Calculated properties

The reaction Si-N + HF → Si-F + H-N of one molecule with one Si-N bond in silicon-rich hydrogenated amorphous silicon nitride (SiN:H) with 13% H (modelled as Si52N56H16) (at one 1.75 Å bond picked as typical, with the attacked Si bonded to 4 N, and the leaving N to 3 Si at angles of 118° and 127° to the bond, before the molecule comes) was studied in r²SCAN+rVV10 (remark: the glass is a bond-switching model), where its partial charge of the attacked silicon from Bader analysis equals 3.08 e and its Bader charge q(N) of the leaving atom equals -2.30 e.
Within HSE06 on r²SCAN+rVV10 geometries, antipolar orthorhombic (Pbca) HfO2 with Y on 12.5% of the cation sites and compensating vacancies on 3.12% of the O sites, with the dopants filling adjacent cation planes in turn, normal to the polar phase's a axis (stress-free, Hf28Y4O62 cell) (remark: not checked against measurements) is found to have a theoretical band gap (counting any defect levels) of 5.52 eV.